DFT results

One impact of a neutral 8 eV He atom on clean W(100) surface (incidence ⊥ surface, top-layer W 0.70 Å off the incident axis, another W 1.64 Å off it at depth 1.5 Å, slab T = 0 K, depth from the top host atom (+ below, − above)) was studied in r²SCAN molecular dynamics (remark: one trajectory, not a mean), where its projectile depth d(t = 19.8 fs) equals -1.16 Å, its projectile depth d(t = 23.5 fs) equals -1.38 Å, its projectile depth d(t = 30.5 fs) equals -1.93 Å, its projectile depth d(t = 37.4 fs) equals -2.53 Å, its projectile depth d(t = 40.8 fs) equals -2.85 Å and its projectile depth d(t = 47.6 fs) equals -3.49 Å.
One impact of a neutral 25 eV H atom on bare monoclinic HfO2(-111) (incident along the normal, on a line that passes 0.80 Å from O 1.2 Å below the top and 1.59 Å from Hf 1.2 Å below the top, slab at 0 K, depths below the host's highest atom, negative above it) was studied in r²SCAN molecular dynamics (remark: the slab is thin for this impact; one trajectory, not a mean), where its projectile depth d(t = 5.7 fs) equals 1.61 Å, its projectile depth d(t = 6.7 fs) equals 2.23 Å, its projectile depth d(t = 13.3 fs) equals 6.55 Å, its projectile depth d(t = 16 fs) equals 8.15 Å, its projectile depth d(t = 19.3 fs) equals 9.47 Å and its projectile depth d(t = 25 fs) equals 11.76 Å.
One impact of a neutral 6.8 eV Xe atom on clean Pt(111) surface (angle to normal: 30°, impact parameters: 1.73 Å and 1.21 Å (two top-layer Pt atoms), slab temperature: 0 K, depth origin: topmost host atom, positive downward) was studied in r²SCAN molecular dynamics (remark: one trajectory, not a mean), where its projectile depth d(t = 1.3 fs) equals -4.36 Å, its projectile depth d(t = 24 fs) equals -3.74 Å, its projectile depth d(t = 44.4 fs) equals -3.17 Å, its projectile depth d(t = 65 fs) equals -2.61 Å, its projectile depth d(t = 86.6 fs) equals -2.06 Å and its projectile depth d(t = 113.4 fs) equals -1.64 Å.
Within r²SCAN molecular dynamics, one impact of a neutral 15 eV Ar atom on SiO2 (amorphous, 1.4 free OH/nm²) (incident along the normal, aimed at a point 0.1 Å from the middle of the widest gap between the top atoms, on a line that passes 0.78 Å from O 3.4 Å below the top and 1.48 Å from Si 3.7 Å below the top, slab at 0 K, depths below the host's highest atom, negative above it) (remark: one trajectory, not a mean; a learned potential made the glass) is found to have a projectile depth d(t = 68.8 fs) of 2.78 Å, a projectile depth d(t = 125.8 fs) of 1.71 Å, a projectile depth d(t = 166.3 fs) of 0.52 Å, a projectile depth d(t = 208.3 fs) of -0.70 Å and a projectile depth d(t = 250.3 fs) of -1.94 Å.